First-principles data

[GLLB-SC] lead cadmium sulfide PbCdS₂ [No. 156], constrained to the PbCdSe₂ lattice: electron effective mass = 0.37 m0
[PBE+D4] ordered Rb₀.₅Na₀.₅LiO [No. 31], uniaxial strain ε = -1.2% along [001]: electron effective mass = 0.46 m0
[revPBE+D3] BiSb₃S₆ [No. 160] (remark: doubtful: the gap is so narrow that the bands may be inverted): electron effective mass = 0.19 m0
[DFT-PBE] Ti₂Si₃C₅ [No. 156], uniaxial strain ε = +1.6% along [11̄00] (remark: doubtful): electron effective mass = 0.81 m0